r2SCAN+rVV10 gives a 6-atom Ag cluster on the hydroxylated m-HfO<sub>2</sub> (-111) surface, with terminal and bridging OH coverages of 2.3 and 2.3 nm⁻² (lowest-energy 3D or upright configuration) a closest Ag···Ag contact within the cluster of 2.65 Å, a shortest interatomic distance to O in the surface of 2.31 Å, a Q<sub>Bader</sub> of the cluster of 0.12 e, a m<sub>s</sub> of the cluster (Hirshfeld, net) of 0.0 μ_B and an E<sub>adh</sub>, frozen free-cluster reference (positive = bound) of 3.31 eV.